Within DFT-r2SCAN, an In atom (bonded to 5 O; to 6 O without the defect; 2.32 Å from the defect) at an O vacancy (charge +2; the missing O was bonded to 2 In and 2 Ga; nearest metals Ga at 2.2 Å, In at 2.3 Å, Ga at 2.3 Å, In at 2.7 Å and Zn at 3.0 Å) in amorphous InGaZnO4 (remark: such values missed their lab check, which had only other elements; a learned potential made the glass; includes a lasting rearrangement of the glass) is found to have a quadrupole coupling C_Q of ¹¹⁵In of -409 MHz and a field-gradient asymmetry η of 0.56.